When C10H6F4O4 (space group P21/c) is calculated with HSE, the computed band gap is 4.0 eV.
When RbNaCoO3 (space group C2/c) is calculated with HSE, the computed band gap is 2.1 eV.
When lithium thiogermanate (space group Pnma, #62) is calculated with HSE, the computed band gap is 3.6 eV. Experimentally, it has a band gap of 4.13 eV (orthorhombic).
When nickel monoboride (space group P212121, #19) is calculated with r²SCAN, the computed band gap is 0.0 eV. In the lab, NiB (Cmcm) shows a band gap of 0 eV (metallic, no gap).